We ran r²SCAN on ZrNbCAs (space group P-3m1) and found that its elastic constant (C11) is 322 GPa, its elastic constant (C12) is 103 GPa, its elastic constant (C13) is 134 GPa, its elastic constant (C33) is 348 GPa, its elastic constant (C44) is 164 GPa and its elastic constant (C14) is -4.0 GPa. When Rb$_4$OBr$_2$ (space group I4/mmm) is calculated with r2SCAN+rVV10, the elastic constant (C11) is 38.1 GPa, the elastic constant (C12) is 4.4 GPa, the elastic constant (C13) is 8.4 GPa, the elastic constant (C33) is 36.8 GPa, the elastic constant (C44) is 3.6 GPa and the elastic constant (C66) is 6.2 GPa. When AgCrZrSe$_4$ (space group Imma) is calculated with r²SCAN, the elastic constant (C11) is 95.5 GPa, the elastic constant (C12) is 44.6 GPa, the elastic constant (C13) is 56.2 GPa, the elastic constant (C22) is 114 GPa, the elastic constant (C23) is 58.9 GPa and the elastic constant (C33) is 80.9 GPa. We ran r²SCAN on Y6GaP2S3 (space group C2/m) and found that its elastic constant (C46) is -11.5 GPa.